DFT results

[ωB97M-V/C-PCM//B3LYP-D4 with no outer waters] displacement of 2 H2O from [Sn(H2O)5]²⁺ by Cl⁻ to yield [SnCl(H2O)3]⁺ in water (remark: the same calculation in ωB97M-V/SMD missed its lab check): log K for binding at 25 °C = 11.8
[ωB97M-V//ωB97X-D3(BJ)] gas-phase dissociative ionization e⁻ + AlEt3 → AlEt2 + C2H5⁺ + 2 e⁻ (remark: not checked against measurements): thermochemical onset at 0 K = 11.35 eV
[transition-state theory on rev-vdW-DF2//r2SCAN+rVV10 (no better than guessing on published processes)] Cu(111) (clean) vs. a-SiO2 (4.1 OH nm⁻²), initial uptake of methoxo(methyl)bis(methylcyclopentadienyl)hafnium after the inhibitor aniline (100 Pa; a full layer wherever it stays), partial pressure of the precursor: 10 Pa (remark: this method missed its lab check on sticking probabilities; first steps on ideal surfaces, not a film's selectivity; one patch of a glass that a learned potential made; the limits are for a further step that takes 1 s or no time; the reference surface relaxed to a lower form; the slab has a lower form; this approach missed its lab check on selectivity; uptake on Cu(111) may be too low): lower bound on log10 of the ratio of uptake rates, Cu(111) to SiO2, at 150 °C = -11.7, lower bound on log10 of the ratio of uptake rates, Cu(111) to SiO2, at 250 °C = -10.0, lower bound on log10 of the ratio of uptake rates, Cu(111) to SiO2, at 350 °C = -8.3, orders of magnitude by which uptake on Cu(111) is faster than on SiO2 at 150 °C, upper limit = -3.4, orders of magnitude by which uptake on Cu(111) is faster than on SiO2 at 250 °C, upper limit = -3.3, orders of magnitude by which uptake on Cu(111) is faster than on SiO2 at 350 °C, upper limit = -2.7
[PBEsol ΔSCF on r2SCAN+rVV10 geometries] OH-terminated amorphous HfO2 (6.7 OH nm⁻²), surface Hf atom (bonded to 6 O, and to F of the adsorbate; 3.1 Å below the adsorbate-free surface's top heavy atom) beside reacted XeF2 (split into Xe (with no bond to the surface) and 2 × F (on Hf)), coverage 0.84 × 10¹⁴ cm⁻² (remark: its lab check passed, but had no case like this; one small patch, and a learned potential made the glass; its calibration, in a metal, may not carry over; other products may be lower; less sure for a transition metal in a compound): Hf 4f7/2 binding energy (referenced to the vacuum level of the adsorbate-free surface, calibrated to one measured line) = 20.36 eV